Calculated properties

When P63/mmc Hf3Al3C5(0001) on F-43m ZnSe(110) is calculated with r2SCAN+rVV10 (remark: this method failed a lab check: work of separation), the work per unit area to separate the interface into two free surfaces is 1.49 J m⁻².

We ran r2SCAN+rVV10 on fcc Au(110)/bcc Cr(110), lattice match 3 and found that its work per unit area to separate the interface into two free surfaces is 3.39 J m⁻², its minimum atom–atom distance between film and substrate is 2.63 Å and its work function of the film minus that of the substrate is 0.215 eV.